Calculated properties

At the DFT (r2SCAN) level, magnesium gallium chloride (MgGaCl3) in R3c shows a density of 2.78 g/cm³ and a cohesive energy of 3.24 eV/atom.
At the PBEsol+DMFT at 600 K with a fixed double counting level, Mn2VSi in Fm-3m (double counting: fixed, bands: pbesol, kelvin: 600) shows a magnetic ions' share of the states at the poorer edge of the gap by DMFT, taken as 0 if there is no gap or a wide band sets it of 0.00 % and a mean lasting moment of the Mn atoms by DMFT of 0.34 μB.
According to r2SCAN+U, WBO4 in I41/amd has a net moment of 0.00 μB per atom.
According to r2SCAN+rVV10, bismuth gallium tin telluride (Bi2GaSnTe6) in P3m1 has a net moment of 0.00 μB per atom.
At the hybrid DFT (HSE06) level, SrPrFe2O5F in Imm2 (remark: 4f levels left out) shows a calculated band gap of 3.48 eV.
According to DFT (r2SCAN), zirconium cadmium boride (Zr3Cd2B4) in P-3m1 has a volume of 14.2 Å³ per atom.
According to r2SCAN+U+rVV10, TiCF7 in P2 has a calculated band gap of 4.73 eV.
According to DFT (r2SCAN), the (10-14) facet of beryllium boride (Be3B14) in R3m has a surface energy of 1.60 J/m².
According to r2SCAN+U, magnesium manganese vanadium oxide (Mg7Mn5V4O16) in P4mm has a largest atomic moment of 4.18 μB, a magnetisation of 0.00 T and a lead of parallel spins over the best other order of -175 meV per magnetic atom.
At the r2SCAN+U level, manganese gold fluoride (MnAuF3) in P1 shows an energy of formation of -2.17 eV per atom.
At the DFT (r2SCAN) level, Cd3Fe5Ga4S16 in P1 shows an energy of formation of -0.69 eV per atom.
At the r2SCAN+rVV10 level, NiP2Se7 in C2/m shows a density of 4.36 g/cm³, an energy above competing phases of 90 meV/atom and a cohesive energy of 3.16 eV/atom.
At the DFT (r2SCAN) level, molybdenum beryllium carbide (MoBe4C3) in P6_3/mmc shows a density of 4.62 g/cm³, an energy above competing phases of 3 meV/atom and a cohesive energy of 5.72 eV/atom.
According to DFT (r2SCAN), strontium zinc aluminum sulfide (SrZnAl2S5) in I4/mcm has a net moment of 0.00 μB per atom.
According to DFT (r2SCAN), the Mg-Ru compound Mg3Ru2 in P4_132 has a net moment of 0.00 μB per atom.
According to r2SCAN+U+rVV10, lead copper oxide (PbCuO2) in P-3m1 has a density of 7.48 g/cm³ and an energy above competing phases of 155 meV/atom.
According to r2SCAN+U fit to orders, VOF (vanadium(III) oxyfluoride) in P4_12_12 (transition: Curie) has a mean-field Curie temperature by the fit to orders of 225 K, a Curie-Weiss temperature by the fit to orders of 225 K, a magnon bandwidth by the fit to orders of 98 meV and a spin-wave stiffness by the fit to orders of 102 meV Å². Measurements on VOF (rutile, P42/mnm) find a Curie-Weiss temperature of -10 K.
According to DFT (r2SCAN), MoB2O6 in C2 has a volume of 10.8 Å³ per atom.
According to DFT (r2SCAN), GeW2O6 in P42/mnm has an energy of formation of -1.97 eV per atom.
According to hybrid DFT (HSE06), Hf2ON2 in Immm has a net moment of 0.00 μB per atom.
At the DFT (r2SCAN) level, the (112) facet of GeS2 (germanium disulphide) in I-42d shows a surface energy of 0.45 J/m².
At the DFT (r2SCAN) level, Cr4VWS12 in Amm2 shows a net moment of 0.05 μB per atom.
At the hybrid DFT (HSE06) level, Si2O3NH in P31 shows a calculated band gap of 6.67 eV.
According to DFT (r2SCAN), the (100) facet of manganese iridium silicide (MnIrSi) in Pnma has a surface energy of 1.92 J/m².